[SevenNet-l3i5 (machine-learned potential)] ordered Cs0.5K0.5SnCl3 (P4/mmm): lowest zone-center optical phonon frequency (negative if imaginary) = -40.20 cm⁻¹